At the LDA level, wurtzite gallium nitride (P63mc, no. 186) shows a CBM effective mass of 0.16 m_0. In the lab, it shows an electron mass of 0.2 m_e. According to rev-vdW-DF2, a two-dimensional crystal of germanium carbide (2L, θ = 0°, C-over-hollow registry) (remark: doubtful) has a conduction band minimum below the vacuum level of 3.52 eV.